First-principles data

B4 Mg2 Rh5 [Fmmm, orthorhombic]; r2SCAN; average volume of magnesium atoms by Bader partitioning 6.4 Å^3; average volume of rhodium atoms by Bader partitioning 18.5 Å^3; average volume of boron atoms by Bader partitioning 9.0 Å^3